DFT results

## antipolar Pbca phase of Hf0.5Zr0.5O2 with 6.25% Ge substitution on the cation sublattice, epitaxially strained to the (001) plane of the polar phase at +3% biaxial strain, in its own lowest-energy orientation, single Hf15Zr15Ge2O64 SQS
r2SCAN+rVV10 results
remark: not checked against measurements
pseudocubic short-axis length: 4.875 angstrom
middle pseudocubic lattice parameter: 5.168 angstrom
longest pseudocubic axis: 5.436 angstrom

## hydrolysis of the Si–Si bond in the SiGe cluster model SiH2(OH)-Si(SiH3)2GeH3 in aqueous solution, in neat water with 3 additional explicit waters, direct route without adduct formation
ωB97M-V/SMD//B3LYP-D4 results
remark: this method missed its lab check
ΔG of the reactant complex vs. separated reactants (25 °C): 16.4 kJ mol⁻¹
Gibbs energy change ΔG at 25 °C on going from the separate reactants to the first transition state (in which Si–O forms, Si–Si breaks and H is transferred): 77.0 kJ mol⁻¹
Gibbs energy with respect to the infinitely separated reactants of the intermediate with the bond cleaved and a new group attached to the centre at 25 °C: 49.2 kJ mol⁻¹
Gibbs free energy of the second transition state (H transfer) relative to the separated reactants at 25 °C: 52.9 kJ mol⁻¹
Gibbs free energy of the product complex relative to the separated reactants at 25 °C: -76.2 kJ mol⁻¹

## gas-phase ion-pair formation e⁻ + RhCp(C2Me2) → RhCp⁻ + MeC≡CMe⁺ + e⁻, C2Me2: 2-butyne
PBE0-D3(BJ)//ωB97X-D3(BJ) results
remark: not checked against measurements; the double hybrid and the other functionals disagree
thermodynamic threshold energy at 0 K: 11.07 eV

## orthorhombic IrSi [Pnma], vacancies created by randomly removing Si atoms, Si-site fraction 6%, overall site fraction 3.0/100
r2SCAN on PBEsol geometries results
remark: a cell changed shape, which a film might not allow
density of states at the Fermi level: 0.22 states/(eV atom)

## Si-Si cleavage reaction between F⁻(aq) and the Si(SiH3)2(OH)-SiH3 cluster model of silicon, 1 further explicit water, etchant at 1 mol/L, associative path
ωB97M-V/C-PCM//B3LYP-D4 results
remark: this method missed its lab check; with so few waters the separated reactants lie too high, so the etchant seems too reactive
ΔG of the reactant complex vs. separated reactants (25 °C): -10.0 kJ mol⁻¹
Gibbs free energy change at 25 °C from the separated reactants to transition state 1 (Si-F bond-forming step): 2.2 kJ mol⁻¹
free energy of intermediate 1 (adduct) at 25 °C with respect to the separated reactants: -2.6 kJ mol⁻¹
ΔG‡ of TS2 (Si–Si scission, 25 °C) measured from the separated reactants: 15.2 kJ mol⁻¹
ΔG of the second intermediate vs. separated reactants (bond broken, new group bound to the center, 25 °C): 6.2 kJ mol⁻¹
Gibbs free energy of the product complex relative to the separated reactants at 25 °C: -80.1 kJ mol⁻¹

## aqueous cleavage of the Si-O bond of Si(CH3)3-OSi(OH)3 (a cluster model of a silylated oxide or low-k film) by water (helped by NH3), 3 additional explicit waters, etchant concentration 1 mol/L, associative mechanism, alternative to the lowest-energy path located
ωB97M-V/SMD//B3LYP-D4 results
remark: this method missed its lab check
Gibbs free energy of activation ΔG‡ at 25 °C for the greatest climb from the reactants or any previously reached minimum: 97.5 kJ mol⁻¹

## gas-phase reaction Al(iPr-amd)I2 → Al(CH3)I2 + CH3CH(CH3)NCNCH(CH3)CH3, iPr-amd: N,N'-diisopropylacetamidinate
r2SCAN+rVV10//PBE0-D3(BJ) results
remark: not checked against measurements
reaction enthalpy at 298 K: 281.5 kJ mol⁻¹

## reaction Ti(CH3)2Cp2* + H* → Ti(CH3)Cp2* + CH4* on Si-terminated C54-TiSi2(111)
harmonic transition-state theory on r2SCAN+rVV10//rev-vdW-DF2 results
remark: the same calculation in rev-vdW-DF2 missed its lab check on barriers
base-10 logarithm of the per-site forward rate constant in s⁻¹ at 200 °C and unit coverages: 2.4
base-10 logarithm of the per-site forward rate constant in s⁻¹ at 300 °C and unit coverages: 4.2
base-10 logarithm of the per-site forward rate constant in s⁻¹ at 400 °C and unit coverages: 5.4
300 °C reverse rate constant per site at unit coverages, log10(k/s⁻¹): -5.9

## NH2* on Si-terminated tetragonal MoSi2(112), surface cell area 1.24 nm²
rev-vdW-DF2 results
remark: not checked against measurements; the surface itself rearranges; at best metastable in rev-vdW-DF2
mean formation energy per adsorbate at 16.9 per nm², against NH3(g) and H2(g): -0.09 eV
mean formation energy per adsorbate at 17.7 per nm², against NH3(g) and H2(g): 0.02 eV

## gaseous Cu(NH2)(acac), name: (acetylacetonato)(amido)copper
B2GP-PLYP-D3(BJ)//ωB97X-D3(BJ) results
remark: not checked against measurements; the double hybrid and the other functionals disagree
vertical electron affinity (VEA): 1.58 eV
adiabatic electron affinity (EA_a): 2.26 eV
vertical detachment energy of the anion: 3.28 eV

## [Sb(HO2)3(OH)3]⁻(aq), octahedral, singlet, ligand bound by 3 O, protonated at O ×3; ligand, in any protonation state: peroxide
ωB97M-V/SMD//B3LYP-D4 with no outer waters results
lowest Wiberg bond order from Sb to the ligand's O: 0.51
highest Wiberg bond order from Sb to the ligand's O: 0.53
smallest WBI between Sb and coordinated OH⁻: 0.54
max. WBI(Sb–OH): 0.62

## PF3 adsorption on Ni-terminated δ-Ni2Si(100), axes ordered b < a < c
RPBE//rev-vdW-DF2 results
remark: the same calculation in rev-vdW-DF2 missed its lab check on binding energies
free energy of adsorption with harmonic vibrational contributions at 200 °C and 10 Pa: 0.10 eV
free energy of adsorption with harmonic vibrational contributions at 300 °C and 10 Pa: 0.35 eV
free energy of adsorption with harmonic vibrational contributions at 400 °C and 10 Pa: 0.59 eV

## clean silver (111) surface, ordered monolayer of the carboxylic acid C5H10O2 (R-COOH → RCOO* + ½ H2, R = butyl), 4.63 molecules/nm², 1 per cell
r2SCAN+rVV10 on rev-vdW-DF2 geometries results
remark: not checked against measurements
energy of reaction per attached molecule starting from the unfunctionalised substrate and the gas (negative if downhill): -0.70 eV
φ (uncoated substrate): 4.53 eV

## Si_Se in free-standing monolayer InSe
dielectric-dependent range-separated hybrid r2SCAN results
remark: the defect holds the carrier little better than the perfect sheet does; such values missed their lab check
(2+/+) defect level above the top of the valence band: 0.34 eV
(2+/+) defect level below the bottom of the conduction band: 2.84 eV
vacuum-referenced (+2/+1) charge transition level: -6.60 eV

## dissociation of adsorbed HCO into CH* and O* on Al-terminated RuAl(100)
optB88-vdW//rev-vdW-DF2 results
remark: the same calculation in rev-vdW-DF2 missed its lab check
energy barrier for the surface reaction from the adsorbed initial state: 0.40 eV

## amorphous Si3N4 with 4.3 NH2 and 4.3 NH per nm², dicarbonyl(cyclopentadienyl)(ethyl)ruthenium adsorbed, 1.16 nm² cell
ωB97M-V//r2SCAN+rVV10 results
remark: not checked against measurements; one patch of a glass that a learned potential made; the slab has a lower form
ΔE_ads for the molecularly adsorbed state (negative = stable): -0.87 eV

## interstitial H at the Σ11 (113)[1-10] symmetric tilt grain boundary in L12 Al3Sc, solute coverage 0.9 atoms/nm²
r2SCAN + Landauer transport results
remark: this method missed its lab check on pure metals' clean boundaries; may not be converged
excess specific resistance relative to the clean boundary: -0.24 fΩ m²
RA: 1.50 fΩ m²
electron reflection coefficient R (mean): 46.2 %
area-normalized Landauer conductance: 0.3077 ×10¹⁵ S/m²

## Ge (Fd-3m) with As on 0.781% of the Ge sites (3.4×10²⁰ cm⁻³), periodic array of neutral dopants, at the undoped r2SCAN lattice, no spin-orbit coupling, conduction band edge taken at L
r²SCAN results
remark: the same calculation in HSE06 missed its lab check; the band edge that is followed isn't the host's outermost in this method
theoretical change in the gap between the host-like VBM and CBM on doping: -0.023 eV

## first intermediate in the aqueous cleavage of the Si-N bond of Si(NH2)2-NH in the ring Si(NH2)2NH(SiH2NH) (a cluster model of silicon nitride) by water (helped by H3PO4), 3 further explicit waters, etchant at 1 mol/L, associative path; at this point: adduct
B3LYP-D4/C-PCM results
Si–N distance to the leaving group: 1.865 angstrom
Si-O bond length (entering group): 1.708 angstrom
bond angle between the newly attached and departing groups: 97 °

## freestanding (101)-oriented Hf0.5Zr0.5O2 thin film 8 cation layers thick, cut from the ferroelectric orthorhombic Pca2_1 phase, polar axis along c, alternating Hf and Zr planes, 4 H2O adsorbed per 37 Å² surface cell on each side
r2SCAN+rVV10 results
remark: not checked against measurements; the lowest empty level may be a vacuum state; it may have no barrier to the lower form; some molecules are loosely bound and turn easily; sensitive to the arrangement of H; only metastable; the k-mesh can miss a band edge
electron affinity (positive polarization face): 0.56 eV
depth of the conduction band minimum below the vacuum level of the negative polar face: 2.80 eV
theoretical energy gap (counting any surface states): 3.16 eV

## short-circuited metal-insulator-metal stack (metal: Pd(111), insulator: wurtzite Al0.67Sc0.33N(0001)), 8-cation-layer monodomain film, zigzag-chain ordering of the minority cation, abrupt interfaces, face-centered cubic palladium strained to match
HSE06 band edges on the r2SCAN+rVV10 line-up results
remark: this method missed its lab check
electron injection barrier at the electrode from which the polarization points away: 2.37 eV
Φ_n (P pointing toward the interface): 2.10 eV
p-type Schottky barrier with polarisation pointing away from the interface: 1.77 eV
hole SBH at the interface on the head side of the polarization vector: 2.04 eV

## net deposition reaction Ni(CH2CHCH2)2 (g) + 6 SiH2Cl2 (g) -> NiSi2 (s) + 4 SiHCl3 (g) + 2 CH3CHCH2 (g) + 3 H2 (g)
CCSD(T) with measured sublimation enthalpies and rev-vdW-DF2's formation energy of the solid results
ΔH(298 K) of reaction: -3.17 eV

## Si-doped t-Hf0.5Zr0.5O2 (P42/nmc, 6.25% Si on cation sites), epitaxially strained to the (001) plane of the polar phase at 0% biaxial strain, in its own lowest-energy orientation, single Hf15Zr15Si2O64 SQS
r2SCAN+rVV10 results
remark: the tetragonal cell is distorted, and is tetragonal only on average
average Z*_Born(Si): 3.92 e
average Z*_Born(Hf): 5.21 e
average Z*_Born(Zr): 5.29 e
average Z*_Born(O): -2.59 e

## Σ = 3 [1-10] (22-1)//(001) asymmetrical tilt boundary in NaCl-type ZrN
r²SCAN results
remark: a lower structure may exist
distance from the centre of the largest interstitial void to the nearest atomic nucleus: 2.21 angstrom

## a shorted capacitor of polar (Pca21) Hf0.5Zr0.5O2 (001) between W(110) electrodes, 8 cation planes thick, ordered alloy, bcc W strained to fit the film, abrupt single-domain model, polarization counted from cubic fluorite, with W in place of all the outermost cations and 1 O added for each outermost cation at its top interface, at the bottom electrode
RPBE on r2SCAN+rVV10 geometries results
remark: the same calculation in r2SCAN+rVV10 missed its lab check; includes any change in the interface's bonding
ferroelectric modulation of the electron barrier height (polarisation away from minus towards the electrode): -0.41 eV

## amorphous InGaZnO4 with 6.9 OH per nm², reaction HfCl4 → HfCl3* + Cl* at a full inhibitor layer of (dimethylamino)trimethylsilane (bound by SiMe3(NMe2) + H* → SiC3H9* + C2H7N; 3.4 per nm²), 1.16 nm² cell, gas at 10 Pa
transition-state theory on optB88-vdW//r2SCAN+rVV10 results
remark: not checked against measurements; from a constrained structure, not a true saddle; one patch of a glass that a learned potential made; the slab has a lower form; with estimated vibrations
log10 of the surface reaction rate constant relative to the adsorbed state, k in s⁻¹, T = 250 °C: -3.3

## SiCl4 adsorbed on chlorinated α-Al2O3(0001), with 5.1 terminal Cl and 5.1 bridging OH per nm², associative (non-dissociative) adsorption at 0.73 nm⁻²
r2SCAN+rVV10 results
remark: not checked against measurements
electronic adsorption energy ΔE_ads, exothermic negative: -0.23 eV

## isolated W atom on substrate-free 1H-MoS2 single layer with two side-by-side through-thickness S divacancies
r2SCAN+rVV10 results
remark: this method missed its lab check
binding strength at the deepest site, measured from the isolated atom (positive if bound): 6.55 eV
transition-state energy for penetration relative to the free atom: -4.46 eV
energy at the most stable site relative to bulk W: 1.81 eV
saddle-point energy for W permeation through the sheet, relative to bulk W: 3.90 eV
energy at the most stable site relative to an adatom on the pristine sheet: -4.62 eV
transition-state energy for passing through the sheet, relative to an adatom on the pristine sheet: -2.53 eV

## reaction Nb(Cp)* + H* → Nb* + CpH* on Si-terminated NbSi2(10-12)
optB88-vdW//rev-vdW-DF2 results
remark: the same calculation in rev-vdW-DF2 missed its lab check; the saddle has no imaginary mode on a rigid slab; the saddle is only one stage's, and another may be higher; the barrier may be too low, as DFT didn't follow the whole path; DFT didn't follow the whole path
E_TS − E_IS, with the reactants adsorbed separately as the initial state: 3.66 eV

## Pd8In2Se [P4/mmm], r2SCAN structure
HSE06 results
v_F (Fermi-surface average): 5.92 ×10⁵ m/s

## rhombohedral Pb2ZrTiO6 [R3m], As replacing Zr
HSE06 results
remark: this method missed its lab check
highest stable defect charge state: 1 e
lower limit of the stable charge states: -1 e

## bare Mo(110) versus amorphous Si3N4 with surface densities of 4.3 nm⁻² NH2 and 4.3 nm⁻² NH, initial uptake of MoOF4 after the inhibitor aniline (100 Pa; a full layer wherever it stays), at 10 Pa precursor
transition-state theory on optB88-vdW//r2SCAN+rVV10 (no better than guessing on published processes) results
remark: r2SCAN+rVV10 missed its lab check on sticking probabilities; first steps on ideal surfaces, not a film's selectivity; one patch of a glass that a learned potential made; the limits are for a further step that takes 1 s or no time; the slab has a lower form; this approach missed its lab check on selectivity
minimum log10 ratio of the uptake rate on Mo(110) to that on Si3N4 at 250 °C: -3.7
minimum log10 ratio of the uptake rate on Mo(110) to that on Si3N4 at 400 °C: -6.7
minimum log10 ratio of the uptake rate on Mo(110) to that on Si3N4 at 550 °C: -6.4
upper limit of log10 of the uptake rate on Mo(110) over that on Si3N4 at 250 °C: 0.0
upper limit of log10 of the uptake rate on Mo(110) over that on Si3N4 at 400 °C: -1.6
upper limit of log10 of the uptake rate on Mo(110) over that on Si3N4 at 550 °C: -2.0